DFT results

ZrPdAuTl (space group F4̄3m) | HSE06 | calculated band-gap energy: 0.00 eV
Cd₃Zn₄Te₇ (space group Cm) | HSE06 | calculated band-gap energy: 1.81 eV